DFT results

r2SCAN run on LaIrSi (P63/mmc) finished: DOS(EF) = 0.74 per eV per atom
r2SCAN run on ZrCuAg (P-6m2) finished: DOS(EF) = 0.63 per eV per atom
r2SCAN run on Ba2Au6SiBi (R-3m) finished: DOS(EF) = 0.25 per eV per atom
r2SCAN run on YScCS (R3m) finished: DOS(EF) = 0.011 per eV per atom